Simulation summary

PBE predicts that a (010) slab of Au1 Cu1 Sn2 (Imm2) (film thickness 10.5 Å) has an average DOS within approximately ±0.2 eV of the Fermi level of 0.558 states/eV per atom. PBEsol predicts that N_S in ordered MgS0.25Se0.25Te0.5 (Amm2) (1 of 4 replaced) has an a-axis length of 8.342 angstrom, a b of 8.609 angstrom, a lattice parameter c of 12.23 angstrom, a mean dopant–neighbour distance over the 4 closest atoms of 2.033 angstrom and a change in cell volume per atom of -3.736 %. PBE gives Ga_Sn in stannite copper zinc tin sulphide (1 of 4 replaced) a substitutional energy of -0.7 eV. HSE06@PBE predicts that a (0001) slab of α-aluminium oxide (R-3c) (film thickness 10.8 Å) has a computed direct gap Eg,dir of 6.550 eV. As measured, bulk Al2O3 (α, R-3c) has a band gap of 8.7 eV (single crystal). PBEsol predicts that a (11-20) slab of Cd1 Mn1 Te2 (P3m1) (film thickness 9.0 Å) (remark: not the ground state) has a maximum local spin moment of 4.286 μ_B. LDA gives an isolated sheet of ordered InBr0.5I0.5 (Amm2) (number of layers: 2) (remark: doubtful) an ionisation energy of 4.4 eV. PBE predicts that a (101) slab of Cu1 Rh2 (I4/mcm) (film thickness 5.5 Å) has a mean nearest-neighbour distance of 2.472 angstrom, a slab thickness between the outermost nuclei of 4.565 angstrom and a shortest nearest-neighbor distance of 2.404 angstrom. PBEsol+D3(BJ) predicts that a (100) slab of Al4 Ba1 (I4/mmm) (film thickness 6.8 Å) has a computed band gap of 0.0 eV. SCAN predicts that the (010) surface of SnGeO4 (Cmmm) (13.3 Å film) has a computed direct gap Eg,dir of 1.188 eV. HSE06 gives Ru1 Se1 Te1 (Pmn21) a computed band gap of 1.4 eV. PBEsol predicts that Ga2 Na1 Zn2 (I4/mmm) (remark: doubtful: it includes the strain energy of another functional's geometry) has an E_form of 0.0 eV per atom. HSE06@PBE predicts that an isolated sheet of gallium monoselenide (GaSe) (-0.8% in-plane biaxial strain) has an ionisation energy of 6.2 eV. MACE-MPA-0 (machine-learned potential) predicts that B4 C4 Ca1 Pb1 (I422) has a mean atomic volume of 12 Å³/atom. PBE predicts that Nb1 O5 Sb1 (Cmc21) (remark: doubtful: it includes the strain energy of another functional's geometry) has an E_form of -1.9 eV per atom. PET-OMAD-S+D3(BJ) (machine-learned potential) gives ordered In0.75Al0.25Te0.25Se0.75 (P3m1) a mean atomic volume of 28 Å³/atom. PBE gives Ta_Ru in Cl2 F6 Ru1 V1 (Fm-3m) (1 of 4 replaced) (remark: doubtful) a spin polarization ratio near the Fermi energy of 27.65 % and a maximum local spin moment of 1.897 μ_B.